Calculated properties

- fcc Rh Σ5 (310)[001] symmetric tilt grain boundary with Mn segregant, substitutional at Rh site, 1.09 solute atoms/nm²: r2SCAN + Landauer transport (remark: this method missed its lab check on pure metals' clean boundaries; what a magnetic solute adds depends strongly on the functional; may not be converged) segregation-induced change in GB specific resistance -0.005 fΩ m², resistance–area product (RA) 0.520 fΩ m², average reflection probability R 55.1 %, areal Landauer conductance 1.061 ×10¹⁵ S/m²
- Cl at the Σ13 (431)[-111] symmetric tilt grain boundary in fcc Cu, substituting for Cu, 3.07 solute atoms per nm²: PBEsol + Landauer transport (remark: the same calculation in r2SCAN missed its lab check on pure metals' clean boundaries; may not be converged) segregation-induced change in GB specific resistance 0.48 fΩ m², resistance–area product (RA) 0.621 fΩ m², average reflection probability R 41.8 %, areal Landauer conductance 0.6733 ×10¹⁵ S/m²
- interstitial C at the asymmetric 48.9° Σ51 (1 -4 0)/(-10 -2 7) grain boundary in bcc Mo, site 1 of 123, sorted from most to least stable with an ML potential, 0.81 solute atoms nm⁻²: PBEsol + Landauer transport (remark: the same calculation in r2SCAN missed its lab check on pure metals' clean boundaries) segregation-induced change in GB specific resistance -0.027 fΩ m², resistance–area product (RA) 0.955 fΩ m², mean electron reflectance with the (1 -4 0) grain as the incident side 55.6 %, mean electron reflectance with the (-10 -2 7) grain as the incident side 53.3 %, areal Landauer conductance 0.5705 ×10¹⁵ S/m²
- B solute at the (10-12)[1-210] STGB in hcp Ru, solute in interstitial positions, 2.92 per nm² of boundary area: PBEsol + Landauer transport (remark: the same calculation in r2SCAN missed its lab check on pure metals' clean boundaries; may not be converged) segregation-induced change in GB specific resistance 0.003 fΩ m², resistance–area product (RA) 0.547 fΩ m², average reflection probability R 48.6 %, areal Landauer conductance 0.8885 ×10¹⁵ S/m²
- Mn substituting for Ru at the Σ3 (111)[1-10] symmetric tilt grain boundary in CsCl-type RuAl, 6.49 solute atoms per nm²: r2SCAN + Landauer transport (remark: this method missed its lab check on pure metals' clean boundaries; the functionals differ widely on the added resistance; what a magnetic solute adds depends strongly on the functional; may not be converged) segregation-induced change in GB specific resistance 0.66 fΩ m², resistance–area product (RA) 2.16 fΩ m², average reflection probability R 75.0 %, areal Landauer conductance 0.3468 ×10¹⁵ S/m²
- Mo-on-Al substitutional defect at a CsCl-type NiAl Σ5 (310)[001] symmetric tilt CSL boundary, GB solute coverage = 1.29 atoms nm⁻²: r2SCAN + Landauer transport (remark: this method missed its lab check on pure metals' clean boundaries; may not be converged) segregation-induced change in GB specific resistance 0.253 fΩ m², resistance–area product (RA) 0.827 fΩ m², average reflection probability R 45.3 %, areal Landauer conductance 0.5472 ×10¹⁵ S/m²
- substitutional Sn (on Ti) at the (011) twin interface in Strukturbericht C54 TiSi2, solute coverage 0.88 nm⁻², axes a < b < c: r2SCAN + Landauer transport (remark: this method missed its lab check on pure metals' clean boundaries; may not be converged) segregation-induced change in GB specific resistance 0.389 fΩ m², resistance–area product (RA) 1.22 fΩ m², average reflection probability R 42.7 %, areal Landauer conductance 0.3508 ×10¹⁵ S/m²
- H at the Σ11 [1-10] symmetric tilt grain boundary with (113) boundary plane in fcc Ir, solute in interstitial positions, 8.16 per nm² of boundary area: PBEsol + Landauer transport (remark: the same calculation in r2SCAN missed its lab check on pure metals' clean boundaries; may not be converged) segregation-induced change in GB specific resistance 0.025 fΩ m², resistance–area product (RA) 0.304 fΩ m², average reflection probability R 38.4 %, areal Landauer conductance 1.263 ×10¹⁵ S/m²